* ordered HgSe0.25S0.75 in Pm: HSE06+D3(BJ) (remark: doubtful: it includes the strain energy of another functional's geometry) ΔE_mix vs. Pnma HgS and Pnma HgSe 3.808 meV/atom
* ordered Sn0.6Ge0.4Se2 in C2/m, 2D slab, 2 layers: HSE06+D3(BJ) calculated VBM–CBM gap 0.88 eV
* Ta5Sb4(001) in I4/m, 5.3 Å film: PET-OMat-S (machine-learned potential) surface energy σ 1.39 J/m2
* CaY3Ag4 in P4/mmm, neutral Y interstitial, 32-atom cell, from the pure elements: PET-OMat-S (machine-learned potential) formation enthalpy 3.05 eV
* MgYSn2 in I-42m, neutral Y-on-Mg antisite, 32-atom cell: LDA electronic density of states near the Fermi level (within about 0.4 eV) 0.324 states/eV per atom
* ordered NiSe0.5S1.5, 2D slab: GGA-PBEsol CBM depth below vacuum 5.11 eV
* InSbTe2 in R-3m, Bi_Te defect, 12.5% Bi: vdW-DF2 calculated E_LUMO − E_HOMO 0.000 eV
* BaFe2H6 in P6/mmm: HSE06 net spin moment 0.61 Bohr magnetons per atom
* Mg2MnAu9 in P4/mmm, neutral Au vacancy (site 1 of 4), 24-atom cell: PBEsol+DMFT maximum dynamically screened moment of a d shell in the paramagnetic state 3.835 Bohr magnetons, highest instantaneous on-site magnetic moment of the d electrons 3.886 Bohr magnetons
* Nb6NiAu in Pm-3, V_Nb^0 defect, 32-atom cell: HSE06 electronic density of states near the Fermi level (within about 0.4 eV) 0.794 states/eV per atom
* Y2ScGa2 in P4/mbm: r2SCAN-L electronic density of states near the Fermi level (within about 0.4 eV) 0.962 states/eV per atom
* Ge2SnTe4 in C2/m, (110) surface, 3.9 Å film: r²SCAN (remark: doubtful) workfunction 4.67 eV